Formula  Case  Theory  Remark  Result
Al on Hf's site in a stack of amorphous HfO2 and amorphous SiO2 between TiN(001) electrodes with 1.7 more O per nm²  5.8 Å from the electrode's outer plane at interface 1 (with the amorphous HfO2), in the amorphous HfO2, at a site bonded to 7 O, 8.6×10¹³ per cm²  DFT-HSE06  one site in one model; includes a wider rearrangement of the stack; a hybrid's energy for a metal is a doubtful reference; not checked against measurements  formation energy at the Fermi level of the electrode, with fcc Al and hcp Hf as reservoirs 1.27 eV
H on O's site in a stack of monoclinic HfO2(010) between Mo(110) electrodes  9.7 Å from the electrode's outer plane at interface 1, in the monoclinic HfO2, at a site bonded to 3 Hf, 9.4×10¹³ per cm²  DFT-r2SCAN  one site in one model; not checked against measurements  formation energy at the Fermi energy of the electrode, using H2 and O2 molecules as chemical potential references 5.42 eV
F on O's site in a stack of monoclinic HfO2(010) between TiN(001) electrodes with 7.5 more O per nm²  4.5 Å from the electrode's outer plane at interface 1, in the monoclinic HfO2, at a site bonded to 3 Hf, 9.4×10¹³ per cm²  DFT-r2SCAN  one site in one model; includes a wider rearrangement of the stack; not checked against measurements  formation energy at the Fermi energy of the electrode, using F2 and O2 molecules as chemical potential references -0.47 eV
interstitial oxygen in a monoclinic HfO2(001) stack between Ti3AlC(001) electrodes  4.7 Å from the electrode's outer plane at interface 1, in the monoclinic HfO2, 7.5×10¹³ per cm²  LAK  one site in one model; the defect moves or rebonds away from this site; includes a wider rearrangement of the stack; far spins add noise; only one void was searched; not checked against measurements  E_form (E_F = electrode Fermi level, μ referenced to molecular O2) -5.55 eV